{"formula": "amorphous InGaZnO4 of low density (5.24 g/cm³)", "case": "defect-free, quenched sample 3", "xc": "LAK ΔSCF on r2SCAN geometries", "remark": "such values missed their lab check; a learned potential made the glass", "shift in the average binding-energy separation (O 1s minus In 3d) with respect to crystalline In2O3 [eV]": 0.26, "shift in the mean binding-energy separation (O 1s minus Ga 2p) with respect to crystalline β-Ga2O3 [eV]": -0.17, "shift in the average binding-energy separation (O 1s minus Zn 2p) with respect to crystalline ZnO [eV]": -0.18}
{"formula": "non-crystalline In–Ga–Zn oxide with [In]:[Ga]:[Zn] = 4:1:1", "case": "defect-free, quenched sample 2", "xc": "r2SCAN ΔSCF", "remark": "such values missed their lab check; a learned potential made the glass", "shift in the average binding-energy separation (O 1s minus In 3d) with respect to crystalline In2O3 [eV]": 0.13, "shift in the mean binding-energy separation (O 1s minus Ga 2p) with respect to crystalline β-Ga2O3 [eV]": -0.32, "shift in the average binding-energy separation (O 1s minus Zn 2p) with respect to crystalline ZnO [eV]": -0.48}
{"formula": "non-crystalline In–Ga–Zn oxide with [In]:[Ga]:[Zn] = 2:1:1", "case": "defect-free, quenched sample 1", "xc": "r2SCAN ΔSCF", "remark": "such values missed their lab check; a learned potential made the glass", "shift in the average binding-energy separation (O 1s minus In 3d) with respect to crystalline In2O3 [eV]": -0.01, "shift in the mean binding-energy separation (O 1s minus Ga 2p) with respect to crystalline β-Ga2O3 [eV]": -0.31, "shift in the average binding-energy separation (O 1s minus Zn 2p) with respect to crystalline ZnO [eV]": -0.48}